Calculations on CdAl2Se2S2 (C2, No. 5) (ion: Mn2+) with r²SCAN+U, scaled to measurement yield an energy of Mn²⁺'s emission from r2SCAN+U of 2.15 eV.
Calculations on H at an interstitial site (H_{i}) in Os3IrB4 (P-6m2, No. 187) with r2SCAN yield a binding energy of one added H atom of -1.35 eV, a volume that one added H atom takes up of 3.2 Å³ and a change of the cell's net moment with one H atom added of 0.00 μB.
With PBEsol, we obtain for α-quartz SiO2 with 1 extra F, 2 extra Ge, 2 extra O and 2 missing Si (charge state −1, configuration 584487) an energy from the start of -1.39 eV.
With r2SCAN, we obtain for U2Co2Ga10H (Cm, No. 8) (without spin polarization) a formation energy of -0.26 eV per atom.
Calculations on Sr3WN4 (Pbca, No. 61) with HSE06 yield a calculated least direct gap of 3.45 eV.
Calculations on anti-CdI2-type Ta2C with PBE yield a calculated band gap of 0.00 eV. When it is measured, the band gap is 0 eV (a metal, no gap).
Calculations on Mg2Ir5B2Sb (P4/mbm, No. 127) with PBEsol yield a formation energy of -0.37 eV per atom.
With r²SCAN+rVV10, we obtain for the NaBOTe (0 1 0) surface (Cmc21, No. 36) a surface energy of 0.16 J/m².
Calculations on TiN: the TiN(001) surface with 3 O added, structure 68148b with PBEsol yield an energy from the start of -1.00 eV.
Calculations on PdAuSn2 (Pmma, No. 51) with r2SCAN yield a magnetic moment of 0.00 μB per atom.
With BEEF-vdW, we obtain for Y2Pd2Cd (P4/mbm) a formation energy of -0.80 eV per atom.
Calculations on TaOI2 (C2/m, No. 12) with r²SCAN+rVV10 yield a formation energy of -1.47 eV per atom.